At the HSE06 level, CdLaYAl in F-43m (same cell size and shape as MgLaYAl) shows a D(E) averaged from about 0.2 eV below to about 0.2 eV above EF of 0.544 states/eV per atom and an average Fermi velocity of 4.301 10⁵ m/s.
According to HSE06, Ta2Pd3Ru3Si4 in I4/mmm has a K0 of 237 GPa.